Computed values

## tetragonal scheelite BiVO4
r²SCAN results
ion-clamped dielectric constant: 6.46
ionic dielectric constant ε_ion: 68.2
refractive index: 2.54
optical birefringence: 0.201
below-bandgap Fresnel reflectance: 0.190
electronic contribution to the polarizability: 11.7 Å³ per formula unit
measured: BiVO4 (phase not stated): refractive index 2.45 (at 670 nm, mean index)

## triclinic Li2 Ni1 O8 W2 (P-1, no. 2)
r2SCAN+U and HSE06 results
ion-clamped dielectric constant: 4.18
ionic dielectric constant ε_ion: 9.03
refractive index: 2.05
optical birefringence: 0.100
below-bandgap Fresnel reflectance: 0.118
electronic contribution to the polarizability: 16.5 Å³ per formula unit

## 24R-SiC (R3m, no. 160)
r²SCAN results
cohesive energy of the solid: 6.44 eV per atom
ρ_calc: 3.22 g/cm³
measured: SiC (phase not stated): cohesive energy 283 kcal/mol (heat of vaporization); SiC (trigonal): density 3217 kg/m³ (293 K)

## orthorhombic Mg1 P2 Sr2 (Cmc2_1, no. 36), evaluated at temperature T = 600 K
r2SCAN+rVV10 results
Λ_median of heat-carrying phonons: 22 nm
thermal-conductivity-weighted median phonon group velocity: 2.7 km/s
median phonon lifetime (heat-carrying modes): 7.9 ps